Calculated properties

Crystal	Space group	System	Functional	Remark	Strain normal to the (11-20) plane [%]
In2Al5P6As	R3m, no. 160	-0.75% (11-20) biaxial strain	hybrid DFT (HSE06)	-	0.490
TaNbPd6	P-6m2, no. 187	+1% (11-20) biaxial strain	DFT (r2SCAN)	-	-0.735
RbTiBr3	P63/mmc	-0.8% biaxial strain in the (11-20) plane	DFT-PBEsol	-	0.638
Cs2YScSe4	P-3m1, no. 164	+3.6% (11-20) biaxial strain	hybrid DFT (HSE06)	-	-1.943
Cd7BeS6Se2	P3m1, no. 156	+1% (11-20) biaxial strain	hybrid DFT (HSE06)	-	-1.100
LiNbO3-type ZnSnO3	R3c	-0.75% biaxial strain in the (11-20) plane	hybrid DFT (HSE06)	-	0.631
Ti2GaC MAX phase	P63/mmc	+1.5% biaxial strain in the (11-20) plane	DFT (r2SCAN)	-	-0.599
InGa3BP5	R3m, no. 160	-0.75% (11-20) biaxial strain	hybrid DFT (HSE06)	-	0.435
Mg7S2Se2Te3	R3m, no. 160	-2.25% (11-20) biaxial strain	hybrid DFT (HSE06)	-	2.155
4H-ZnS	P63mc	+0.5% biaxial strain in the (11-20) plane	hybrid DFT (HSE06)	doubtful: the reference from which the result counts may be unsound	-0.075
1T-TiTe2	P-3m1	-3% biaxial strain in the (11-20) plane	r2SCAN+D3(BJ)	-	1.400
CoPtNi	P3m1	-1.5% biaxial strain in the (11-20) plane	DFT-PBEsol	-	1.142
PuGa2	P6/mmm, no. 191	+0.75% (11-20) biaxial strain	DFT-PBEsol	-	-0.532
NiAs-type BaO	-	-1.6% (11-20) biaxial strain	hybrid DFT (HSE06)	-	1.484
SrNiO3	P63mc, no. 186	-2.25% (11-20) biaxial strain	hybrid DFT (HSE06)	-	0.946
Sn5STe4	R3m, no. 160	+2% (11-20) biaxial strain	DFT-PBEsol	-	-1.165